{"compound": "MoAg8", "space_group": "I4/mmm", "method": "HSE06 hybrid DFT", "theoretical band gap [eV]": 0.0}